Computed values

Calculations on V_O with added H near the a-SiO$_2$/a-InGaZnO$_4$ interface (model 2) (0.5 Å from interface 2 on the amorphous InGaZnO$_4$ side) with r2SCAN (remark: one site in one model; not checked against measurements) yield a hydrogen binding energy (positive when bound, relative to the free atom) for a charge-conserving reaction at q = +1 of 4.30 eV. With r2SCAN, we obtain for an O vacancy with added H near the interface of Al2O3 on GaN(0001) (0.8 Å from the Ga-face GaN (0001) interface (interface 1) into the amorphous Al$_2$O$_3$) (remark: one site in one model; a lower structure may be missing; the passivant doesn't stay bonded at the defect; includes a wider rearrangement of the stack; its depth differs with its charge; not checked against measurements) a binding energy with respect to free atomic hydrogen (positive if favorable) for a Fermi level at the GaN valence band edge of 3.67 eV. With r2SCAN, we obtain for H-decorated O vacancy near the interface of amorphous HfO$_2$ on amorphous In$_2$O$_3$ (0.0 Å from interface 1 on the amorphous HfO$_2$ side) (remark: one site in one model; a lower structure may be missing; the passivant doesn't stay bonded at the defect; includes a wider rearrangement of the stack; its depth differs with its charge; not checked against measurements) a binding energy E$_b$ referenced to an isolated H atom, positive for a bound state, for the Fermi level at the valence band maximum of amorphous In$_2$O$_3$ of 4.80 eV, an E$_b$(H) at E$_F$ = midgap of a-In$_2$O$_3$ (vs. free H atom, E$_b$ > 0 means bound) of 4.24 eV and a binding energy of H relative to a free H atom (positive if bound), Fermi level at the CBM of amorphous In$_2$O$_3$ of 3.68 eV. With HISS, we obtain for H-decorated O vacancy near the interface of amorphous HfO$_2$ on amorphous In$_3$GaZn$_2$O$_8$ (6.4 Å from interface 1 on the amorphous In$_3$GaZn$_2$O$_8$ side) (remark: one site in one model; a lower structure may be missing; the passivant doesn't stay bonded at the defect; not checked against measurements) a binding energy of H relative to a free H atom (positive if bound), Fermi level at the CBM of amorphous In$_3$GaZn$_2$O$_8$ of 2.13 eV. With HSE06, we obtain for a Ga dangling bond (backed by three N) with added H near the interface of SiO2 on the polar faces of GaN (interface 1 (SiO$_2$ on Ga-polar GaN(0001)), 0.7 Å into the GaN) (remark: one site in one model; a lower structure may be missing; the passivant doesn't stay bonded at the defect; the defect moves or rebonds away from this site; its depth differs with its charge; not checked against measurements) a binding energy with respect to free atomic hydrogen (positive if favorable) for a Fermi level at the GaN valence band edge of 3.55 eV and an energy gain on capture of a neutral H atom from vacuum (Fermi level at the centre of the GaN gap, positive if exothermic) of 1.94 eV. Calculations on H-decorated O vacancy near the interface of amorphous Al$_2$O$_3$ on amorphous InGa$_3$Zn$_2$O$_8$ (0.3 Å from interface 1 on the amorphous InGa$_3$Zn$_2$O$_8$ side) with HSE06 (remark: one site in one model; not checked against measurements) yield a hydrogen binding energy (positive when bound, relative to the free atom) for a charge-conserving reaction at q = +1 of 3.01 eV. Calculations on a Si dangling bond (backed by two Si and one Ge) with added H near the interface of SiO2 on Si0.75Ge0.25(110) strained to Si (0.9 Å into the Si0.75Ge0.25 from interface 2) with r2SCAN (remark: one site in one model; a lower structure may be missing; the same calculation in HSE06 missed its lab check) yield a hydrogen binding energy (positive when bound, relative to the free atom) for a charge-conserving reaction at q = 0 of 3.34 eV, a binding energy with respect to free atomic hydrogen (positive if favorable) for a Fermi level at the Si$_{0.75}$Ge$_{0.25}$ valence band edge of 3.34 eV, an energy gain on capture of a neutral H atom from vacuum (Fermi level at the centre of the Si$_{0.75}$Ge$_{0.25}$ gap, positive if exothermic) of 3.34 eV and a H binding energy E$_b$ (free-atom reference, positive if bound, E$_F$ at the Si$_{0.75}$Ge$_{0.25}$ CBM) of 3.34 eV. With HSE06, we obtain for H-decorated O vacancy near the interface of amorphous Al$_2$O$_3$ on amorphous In$_3$GaZn$_2$O$_8$ (0.4 Å from interface 1 on the amorphous In$_3$GaZn$_2$O$_8$ side) (remark: one site in one model; a lower structure may be missing; the passivant doesn't stay bonded at the defect; its depth differs with its charge; not checked against measurements) a binding energy E$_b$ referenced to an isolated H atom, positive for a bound state, for the Fermi level at the valence band maximum of amorphous In$_3$GaZn$_2$O$_8$ of 4.98 eV, an E$_b$(H) at E$_F$ = midgap of a-In$_3$GaZn$_2$O$_8$ (vs. free H atom, E$_b$ > 0 means bound) of 3.85 eV and a binding energy of H relative to a free H atom (positive if bound), Fermi level at the CBM of amorphous In$_3$GaZn$_2$O$_8$ of 2.72 eV. With r2SCAN, we obtain for a regular C-C bond with added H near the interface of SiO2 on the polar faces of 4H-SiC (model 4) (1.1 Å from the SiO$_2$/4H-SiC(0001) Si-face interface (interface 1), on the 4H-SiC side) (remark: one site in one model; the passivant doesn't stay bonded at the defect; not checked against measurements) a binding energy relative to an isolated H atom (positive if bound) with the Fermi level at the 4H-SiC valence band maximum of 2.69 eV. With HISS, we obtain for a Ge dangling bond (backed by two O and one Ge) with added H near the interface of GeO2 on Ge(001) (model 2) (1.2 Å into the amorphous GeO2 from interface 1) (remark: one site in one model; a lower structure may be missing; not checked against measurements) a hydrogen binding energy (positive when bound, relative to the free atom) for a charge-conserving reaction at q = 0 of 3.37 eV, a binding energy relative to an isolated H atom with the Fermi level at the Ge valence band maximum (positive = bound) of 2.62 eV, an E$_b$ vs. free H atom (E$_F$ at Ge midgap, positive if bound) of 3.08 eV and an E$_b$ vs. free H atom (E$_F$ = E$_C$ of Ge, positive if bound) of 3.10 eV. Calculations on an O vacancy with added H near the interface of amorphous HfO2 on monolayer WSe2 (2.0 Å from interface 1 on the amorphous HfO$_2$ side) with HSE06+D3(BJ) (remark: one site in one model; the defect moves or rebonds away from this site; includes a wider rearrangement of the stack; a lower structure may be missing; not checked against measurements) yield a binding energy (positive if bound) relative to a free H atom (Fermi level at the CBM of monolayer WSe2) of 3.47 eV. Calculations on the Sn-for-In substitution with H introduced near the bixbyite In$_2$O$_3$(001)/amorphous Al$_2$O$_3$ heterointerface (distance to interface 1: 6.6 Å, bixbyite In$_2$O$_3$ side) with HISS (remark: one site in one model; not checked against measurements) yield a BE w.r.t. free H atom (E$_F$ at bixbyite In$_2$O$_3$ VB edge, positive = bound) of 5.23 eV, a hydrogen binding energy referenced to the isolated atom (Fermi energy at the center of the bixbyite In$_2$O$_3$ bandgap, positive if favorable) of 3.46 eV and a binding energy relative to an isolated H atom with the Fermi level at the conduction band minimum of bixbyite In$_2$O$_3$ (positive = bound) of 1.68 eV.